DFT results

An O atom (bonded to 2 In, 1 Ga and 1 Zn; 2.70 Å from the defect) at an O vacancy holding two H (charge +2; as one H on metal and a hydroxyl; the missing O was bonded to 2 Ga and 1 Zn; nearest metals Ga at 2.0 Å, Zn at 2.1 Å, Ga at 2.5 Å, Ga at 3.1 Å and In at 3.4 Å) in amorphous-phase InGaZnO4 was studied in r2SCAN meta-GGA (remark: such values missed their lab check; a learned potential made the glass), where its ¹⁷O quadrupolar coupling constant C_Q equals -2.82 MHz and its electric field gradient asymmetry parameter equals 0.42.